Calculated properties

loss of one H atom from adsorbed CH$_{3}$CH(CH$_{3}$)OH to the Co(0001) surface, leaving CH$_{3}$CH(CH$_{2}$)OH* and H* by harmonic transition-state theory on rev-vdW-DF2 (remark: this method missed its lab check on barriers) => log10 of the forward rate constant in s⁻¹ at 200 °C 4.4, log10 of the forward rate constant in s⁻¹ at 300 °C 5.7, log10 of the forward rate constant in s⁻¹ at 400 °C 6.7, base-10 logarithm of the per-site reverse rate constant in s⁻¹ at 300 °C and unit coverages 6.5, log10 of the reaction probability per gas-surface collision at 300 °C -5.0
surface reaction SiHCl_ads → SiH_ads + Cl_ads on NiSi(111), Ni/Si termination by harmonic transition-state theory on RPBE//rev-vdW-DF2 => log10 of the forward rate constant in s⁻¹ at 200 °C 7.2, log10 of the forward rate constant in s⁻¹ at 300 °C 8.0, log10 of the forward rate constant in s⁻¹ at 400 °C 8.7, base-10 logarithm of the per-site reverse rate constant in s⁻¹ at 300 °C and unit coverages 1.1
elementary step c-[BBB]* → BBB* on Ru(0001) by harmonic transition-state theory on r2SCAN+rVV10//rev-vdW-DF2 (remark: the same calculation in rev-vdW-DF2 missed its lab check on barriers) => log10 of the forward rate constant in s⁻¹ at 200 °C 11.6, log10 of the forward rate constant in s⁻¹ at 300 °C 11.8, log10 of the forward rate constant in s⁻¹ at 400 °C 12.0, log10(k$_{rev}$/s⁻¹) at 300 °C 3.9
splitting of chemisorbed CH$_{3}$C(CH)NCH into adsorbed CH$_{2}$C(CH)NCH and a hydrogen adatom on Si-terminated CoSi$_{2}$(111) by harmonic transition-state theory on optB88-vdW//rev-vdW-DF2 (remark: the same calculation in rev-vdW-DF2 missed its lab check on barriers) => log10 of the forward rate constant in s⁻¹ at 200 °C 2.8, log10 of the forward rate constant in s⁻¹ at 300 °C 4.5, log10 of the forward rate constant in s⁻¹ at 400 °C 5.7, base-10 logarithm of the per-site reverse rate constant in s⁻¹ at 300 °C and unit coverages 8.1
reaction Ta(N(CH3)2)5* → Ta(CH3NCH2)(N(CH3)2)4* + H* on Al-terminated Al3Ta(110) by harmonic transition-state theory on rev-vdW-DF2 (remark: this method missed its lab check on barriers; the barrier may be too low, as DFT didn't follow the whole path) => log10 of the forward rate constant in s⁻¹ at 200 °C 1.8, log10 of the forward rate constant in s⁻¹ at 300 °C 3.8, log10 of the forward rate constant in s⁻¹ at 400 °C 5.2, base-10 logarithm of the per-site reverse rate constant in s⁻¹ at 300 °C and unit coverages 4.6, log10 of the reaction probability per gas-surface collision at 300 °C -7.4
the reaction CH2NH2* → CHNH2* + H* on Al/Rh-terminated RhAl(110) by harmonic transition-state theory on RPBE//rev-vdW-DF2 => log10 of the forward rate constant in s⁻¹ at 200 °C 6.3, log10 of the forward rate constant in s⁻¹ at 300 °C 7.4, log10 of the forward rate constant in s⁻¹ at 400 °C 8.2, base-10 logarithm of the per-site reverse rate constant in s⁻¹ at 300 °C and unit coverages 5.6
SiCl$_{2}$I$_{2}$* -> SiCl$_{2}$I* + I* on δ-Ni$_{2}$Si(100) with Ni termination, in the b < a < c setting by harmonic transition-state theory on optB88-vdW//rev-vdW-DF2 (remark: the same calculation in rev-vdW-DF2 missed its lab check on barriers; the barrier may be too low, as DFT didn't follow the whole path) => log10 of the forward rate constant in s⁻¹ at 200 °C 10.4, log10 of the forward rate constant in s⁻¹ at 300 °C 10.9, log10 of the forward rate constant in s⁻¹ at 400 °C 11.2, log10 of the reaction probability per gas-surface collision at 300 °C 0.0
loss of one H atom from adsorbed CH$_{3}$C(O)O to the Ni(111) surface, leaving CH$_{2}$C(O)O* and H* by harmonic transition-state theory on r2SCAN+rVV10//rev-vdW-DF2 (remark: the same calculation in rev-vdW-DF2 missed its lab check on barriers) => log10 of the forward rate constant in s⁻¹ at 200 °C 0.4, log10 of the forward rate constant in s⁻¹ at 300 °C 2.5, log10 of the forward rate constant in s⁻¹ at 400 °C 3.9, base-10 logarithm of the per-site reverse rate constant in s⁻¹ at 300 °C and unit coverages 6.7
reaction CNH* → NH* + C* on Si-terminated ZrSi2(021) (axes c < a < b) by harmonic transition-state theory on r2SCAN+rVV10//rev-vdW-DF2 (remark: the same calculation in rev-vdW-DF2 missed its lab check on barriers) => log10 of the forward rate constant in s⁻¹ at 200 °C 3.6, log10 of the forward rate constant in s⁻¹ at 300 °C 5.3, log10 of the forward rate constant in s⁻¹ at 400 °C 6.5, base-10 logarithm of the per-site reverse rate constant in s⁻¹ at 300 °C and unit coverages -8.7
CH$_{2}$NH$_{2}$* dissociation to CH$_{2}$* and NH$_{2}$* on the silicon-terminated (021) surface of C49-phase TiSi$_{2}$ (a < c < b setting) by harmonic transition-state theory on r2SCAN+rVV10//rev-vdW-DF2 (remark: the same calculation in rev-vdW-DF2 missed its lab check on barriers) => log10 of the forward rate constant in s⁻¹ at 200 °C -3.1, log10 of the forward rate constant in s⁻¹ at 300 °C -0.2, log10 of the forward rate constant in s⁻¹ at 400 °C 1.8, base-10 logarithm of the per-site reverse rate constant in s⁻¹ at 300 °C and unit coverages -9.4
the reaction MoO2(acac)* → MoO(acac)* + O* on Mo(110), acac: acetylacetonate by harmonic transition-state theory on rev-vdW-DF2 (remark: this method missed its lab check on barriers; the barrier may be too low, as DFT didn't follow the whole path) => log10 of the forward rate constant in s⁻¹ at 200 °C 10.4, log10 of the forward rate constant in s⁻¹ at 300 °C 10.9, log10 of the forward rate constant in s⁻¹ at 400 °C 11.3, base-10 logarithm of the per-site reverse rate constant in s⁻¹ at 300 °C and unit coverages 2.6
decomposition SiHCl* → SiCl* + H* over Si-terminated IrSi(011), indexed with b < a < c by harmonic transition-state theory on RPBE//rev-vdW-DF2 (remark: the saddle has no imaginary mode on a rigid slab) => log10 of the forward rate constant in s⁻¹ at 200 °C 10.0, log10 of the forward rate constant in s⁻¹ at 300 °C 10.5, log10 of the forward rate constant in s⁻¹ at 400 °C 10.9, base-10 logarithm of the per-site reverse rate constant in s⁻¹ at 300 °C and unit coverages 9.7
the reaction Al(iPr-amd)(C2H5)* → Al(iPr-amd)* + C2H5* on Al-terminated θ-CuAl2(001), iPr-amd: N,N'-diisopropylacetamidinate by harmonic transition-state theory on r2SCAN+rVV10//rev-vdW-DF2 (remark: the same calculation in rev-vdW-DF2 missed its lab check on barriers; the saddle has no imaginary mode on a rigid slab) => log10 of the forward rate constant in s⁻¹ at 200 °C 6.2, log10 of the forward rate constant in s⁻¹ at 300 °C 7.2, log10 of the forward rate constant in s⁻¹ at 400 °C 7.9, base-10 logarithm of the per-site reverse rate constant in s⁻¹ at 300 °C and unit coverages 7.9
reaction Al(MeCp)I* → AlI* + (MeCp)* on Al/Sc-terminated Al3Sc(111) by harmonic transition-state theory on optB88-vdW//rev-vdW-DF2 (remark: the same calculation in rev-vdW-DF2 missed its lab check on barriers; an adsorbate has partly split) => log10 of the forward rate constant in s⁻¹ at 200 °C 10.0, log10 of the forward rate constant in s⁻¹ at 300 °C 10.4, log10 of the forward rate constant in s⁻¹ at 400 °C 10.6
AlCl₃F(ads) → AlCl₂F(ads) + Cl(ads) on Al-terminated Al₃Ti(110) by harmonic transition-state theory on r2SCAN+rVV10//rev-vdW-DF2 (remark: the same calculation in rev-vdW-DF2 missed its lab check on barriers) => log10 of the forward rate constant in s⁻¹ at 200 °C 12.3, log10 of the forward rate constant in s⁻¹ at 300 °C 12.3, log10 of the forward rate constant in s⁻¹ at 400 °C 12.3, base-10 logarithm of the per-site reverse rate constant in s⁻¹ at 300 °C and unit coverages 9.3
the reaction Rh(Cp)* + O* → Rh(cyclo[CCHCHCHCH])* + OH* on Rh(111) by harmonic transition-state theory on optB88-vdW//rev-vdW-DF2 (remark: the same calculation in rev-vdW-DF2 missed its lab check on barriers) => 200 °C forward rate constant per site at unit coverages, log10(k/s⁻¹) -3.5, 300 °C forward rate constant per site at unit coverages, log10(k/s⁻¹) -0.7, 400 °C forward rate constant per site at unit coverages, log10(k/s⁻¹) 1.3, base-10 logarithm of the per-site reverse rate constant in s⁻¹ at 300 °C and unit coverages 2.5
the reaction NH2* + O* → NH* + OH* on Cu(111) by harmonic transition-state theory on r2SCAN+rVV10//rev-vdW-DF2 (remark: the same calculation in rev-vdW-DF2 missed its lab check on barriers) => 200 °C forward rate constant per site at unit coverages, log10(k/s⁻¹) 6.4, 300 °C forward rate constant per site at unit coverages, log10(k/s⁻¹) 7.6, 400 °C forward rate constant per site at unit coverages, log10(k/s⁻¹) 8.4, base-10 logarithm of the per-site reverse rate constant in s⁻¹ at 300 °C and unit coverages 5.3
the reaction CHCCH* → CHC* + CH* on Si-terminated hexagonal MoSi2(10-11) by harmonic transition-state theory on r2SCAN+rVV10//rev-vdW-DF2 (remark: the same calculation in rev-vdW-DF2 missed its lab check on barriers) => log10 of the forward rate constant in s⁻¹ at 200 °C -6.8, log10 of the forward rate constant in s⁻¹ at 300 °C -3.3, log10 of the forward rate constant in s⁻¹ at 400 °C -0.8, base-10 logarithm of the per-site reverse rate constant in s⁻¹ at 300 °C and unit coverages -1.8
breakup of the adsorbed iridium complex Ir(cyclo[CCHCHCHCH])(CO)$_{2}$ into surface-bound Ir(CO)$_{2}$ and cyclo[CCHCHCHCH] fragments on IrAl(110) terminated by aluminum and iridium by harmonic transition-state theory on RPBE//rev-vdW-DF2 => log10 of the forward rate constant in s⁻¹ at 200 °C 4.3, log10 of the forward rate constant in s⁻¹ at 300 °C 5.9, log10 of the forward rate constant in s⁻¹ at 400 °C 7.0, base-10 logarithm of the per-site reverse rate constant in s⁻¹ at 300 °C and unit coverages 7.5
elementary step W(OH)F$_{4}$* + * → WF$_{4}$* + OH* on W(110) by harmonic transition-state theory on RPBE//rev-vdW-DF2 => log10 of the forward rate constant in s⁻¹ at 200 °C 9.8, log10 of the forward rate constant in s⁻¹ at 300 °C 10.2, log10 of the forward rate constant in s⁻¹ at 400 °C 10.5, base-10 logarithm of the per-site reverse rate constant in s⁻¹ at 300 °C and unit coverages 6.4
the reaction IrF6* + BH2* → IrF5* + BH2F* on Ir(111) by harmonic transition-state theory on RPBE//rev-vdW-DF2 (remark: a reactant or product has no intact minimum; further bonds break past the saddle) => 200 °C forward rate constant per site at unit coverages, log10(k/s⁻¹) 9.6, 300 °C forward rate constant per site at unit coverages, log10(k/s⁻¹) 10.1, 400 °C forward rate constant per site at unit coverages, log10(k/s⁻¹) 10.5
the reaction AlH(CH3)F* → Al(CH3)F* + H* on Al-terminated RuAl(100) by harmonic transition-state theory on rev-vdW-DF2 (remark: this method missed its lab check on barriers) => log10 of the forward rate constant in s⁻¹ at 200 °C 3.2, log10 of the forward rate constant in s⁻¹ at 300 °C 5.0, log10 of the forward rate constant in s⁻¹ at 400 °C 6.4, base-10 logarithm of the per-site reverse rate constant in s⁻¹ at 300 °C and unit coverages 11.3, log10 of the reaction probability per gas-surface collision at 300 °C 0.0
conversion of adsorbed Ta(CH$_{3}$)$_{3}$Cl$_{2}$ and adsorbed SiH$_{3}$ into adsorbed Ta(CH$_{3}$)$_{3}$Cl and adsorbed SiH$_{3}$Cl on Si-terminated TaSi$_{2}$(10$\bar{1}$2) by harmonic transition-state theory on r2SCAN+rVV10//rev-vdW-DF2 (remark: the same calculation in rev-vdW-DF2 missed its lab check on barriers; further bonds break past the saddle) => 200 °C forward rate constant per site at unit coverages, log10(k/s⁻¹) -1.9, 300 °C forward rate constant per site at unit coverages, log10(k/s⁻¹) 0.8, 400 °C forward rate constant per site at unit coverages, log10(k/s⁻¹) 2.7, base-10 logarithm of the per-site reverse rate constant in s⁻¹ at 300 °C and unit coverages 1.5
dissociation of adsorbed SiF$_{3}$ into adsorbed SiF$_{2}$ and adsorbed F on the Ru/Si-terminated (110) surface of CsCl-type RuSi by harmonic transition-state theory on optB88-vdW//rev-vdW-DF2 (remark: the same calculation in rev-vdW-DF2 missed its lab check on barriers) => log10 of the forward rate constant in s⁻¹ at 200 °C 4.2, log10 of the forward rate constant in s⁻¹ at 300 °C 5.7, log10 of the forward rate constant in s⁻¹ at 400 °C 6.7, base-10 logarithm of the per-site reverse rate constant in s⁻¹ at 300 °C and unit coverages 10.4
surface reaction AlClF_ads → AlF_ads + Cl_ads on CoAl(110), Al/Co termination by harmonic transition-state theory on rev-vdW-DF2 (remark: this method missed its lab check on barriers) => log10 of the forward rate constant in s⁻¹ at 200 °C 10.6, log10 of the forward rate constant in s⁻¹ at 300 °C 10.9, log10 of the forward rate constant in s⁻¹ at 400 °C 11.1, base-10 logarithm of the per-site reverse rate constant in s⁻¹ at 300 °C and unit coverages 8.6
MoNI* dissociation to MoN* and I* on the Mo/N termination of β-Mo$_{2}$N(001) by harmonic transition-state theory on rev-vdW-DF2 (remark: this method missed its lab check on barriers) => log10 of the forward rate constant in s⁻¹ at 200 °C 10.1, log10 of the forward rate constant in s⁻¹ at 300 °C 10.5, log10 of the forward rate constant in s⁻¹ at 400 °C 10.8, base-10 logarithm of the per-site reverse rate constant in s⁻¹ at 300 °C and unit coverages 11.3
the reaction chain-C6* → CCCCC* + C* on Al/Ni-terminated NiAl(110), chain-C6: a chain of bare carbon atoms by harmonic transition-state theory on rev-vdW-DF2 (remark: this method missed its lab check on barriers) => log10 of the forward rate constant in s⁻¹ at 200 °C -3.3, log10 of the forward rate constant in s⁻¹ at 300 °C -0.6, log10 of the forward rate constant in s⁻¹ at 400 °C 1.2, base-10 logarithm of the per-site reverse rate constant in s⁻¹ at 300 °C and unit coverages 0.2
surface reaction N$_{2}$_ads → 2 N_ads at the Co/Si-terminated (100) surface of CoSi by harmonic transition-state theory on optB88-vdW//rev-vdW-DF2 (remark: the same calculation in rev-vdW-DF2 missed its lab check on barriers) => log10 of the forward rate constant in s⁻¹ at 200 °C -15.5, log10 of the forward rate constant in s⁻¹ at 300 °C -10.8, log10 of the forward rate constant in s⁻¹ at 400 °C -7.4, base-10 logarithm of the per-site reverse rate constant in s⁻¹ at 300 °C and unit coverages -2.9, log10 of the reaction probability per gas-surface collision at 300 °C -18.0
decomposition SiF$_{2}$I$_{2}$* → SiF$_{2}$I* + I* over Si-terminated PtSi(011), indexed with b < a < c by harmonic transition-state theory on rev-vdW-DF2 (remark: this method missed its lab check on barriers; the barrier may be too low, as DFT didn't follow the whole path) => log10 of the forward rate constant in s⁻¹ at 200 °C 11.1, log10 of the forward rate constant in s⁻¹ at 300 °C 11.5, log10 of the forward rate constant in s⁻¹ at 400 °C 11.8, base-10 logarithm of the per-site reverse rate constant in s⁻¹ at 300 °C and unit coverages -1.8, log10 of the reaction probability per gas-surface collision at 300 °C -1.8
Ta(NH$_{2}$)I$_{3}$*-to-Ta(HI)(NH)I$_{2}$* step on an ε-TaN(10$\bar{1}$1) slab terminated by N atoms by harmonic transition-state theory on optB88-vdW//rev-vdW-DF2 (remark: the same calculation in rev-vdW-DF2 missed its lab check on barriers; the barrier may be far too high, as the path may not begin at the reactant's lowest pose; only an estimate, as no saddle converged) => log10 of the forward rate constant in s⁻¹ at 200 °C -3.4, log10 of the forward rate constant in s⁻¹ at 300 °C -0.4, log10 of the forward rate constant in s⁻¹ at 400 °C 1.7, log10(k$_{rev}$/s⁻¹) at 300 °C 11.4
surface reaction cyclo[CH(SiCl$_{3}$)CHCHCHCH](ads) → cyclo[CH(SiCl$_{2}$)CHCHCHCH](ads) + Cl(ads) on ScSi(010) with Sc/Si termination (cell with c < a < b) by harmonic transition-state theory on RPBE//rev-vdW-DF2 => log10 of the forward rate constant in s⁻¹ at 200 °C 9.2, log10 of the forward rate constant in s⁻¹ at 300 °C 9.7, log10 of the forward rate constant in s⁻¹ at 400 °C 10.1, log10 of the reaction probability per gas-surface collision at 300 °C -5.5